Q: What does r2SCAN give for Zn5TeSe4 in Immm?
A: The density is 6.471 g/cm³, the mean distance to the nearest neighbour is 2.614 Å, the lattice constant a is 3.774 Å, the lattice constant b is 5.437 Å, the lattice constant c is 19.27 Å and the mean distance from the Zn site to its 6 nearest neighbours is 2.707 Å.

Task: estimate the evGW0@PBEsol result for Ge3Se4O2 in P1 (-2.4% biaxial strain in the (010) plane).
Answer: computed band gap 2.53 eV